Computed values

Crystal; Case; Theory; Result
gaseous c-C5F10; name: decafluorocyclopentane; ωB97M-V//ωB97X-D3(BJ); "C-centred 2p character of the orbital holding the additional electron in the structurally relaxed anion 52 %; F-centred 2p character of the orbital holding the additional electron in the structurally relaxed anion 32 %; F-centred 2s character of the orbital holding the additional electron in the structurally relaxed anion 8 %; weight of the relaxed anion's excess-electron orbital outside the span of the occupied free-atom shells 9 %; root-mean-square orbital radius r_rms of the excess electron (relaxed anion) 2.0 Å"
clean Ir(111) surface; "surface Ir atom (bonded to 9 Ir, and to C of the adsorbate; 0.1 Å above the adsorbate-free surface's top heavy atom; one of 3 alike) beside intact adsorbed Pt(MeCp)Me3, coverage = 0.98/nm2"; r2SCAN on r2SCAN+rVV10 geometries; "ground-state q_Bader(Ir) 0.04 e; Bader atomic charge q(Ir) in the core-hole final state, hole charge counted -0.13 e; full span of initial-state Ir 4f7/2 XPS shifts within the set of like atoms (highest − lowest) 0.07 eV"